formula, system, method, remark, segregation energy from a substitutional site in bulk Al (negative if bound) [eV]
Mg at the Σ5 (210)[001] symmetric tilt grain boundary in fcc Al, "substituting on the most open Al site, one solute atom per 0.89 nm²", r2SCAN, this method missed its lab check, -0.41